Computed values

| compound | symmetry | case | method | remark | E_site at d = 0.0 Å from the fault center (neighbors: 8 Al, 4 Sc) [eV] | E_site at d = 2.3 Å from the fault center (neighbors: 8 Al, 4 Sc) [eV] |
|---|---|---|---|---|---|---|
| Al3Sc | Pm-3m | Cu on Al's site at the coherent twin boundary on (111), a mirror twin, relative to its site in the bulk | PBEsol on rescaled r2SCAN geometries (VASP) | not checked against measurements | -0.107 | 0.032 |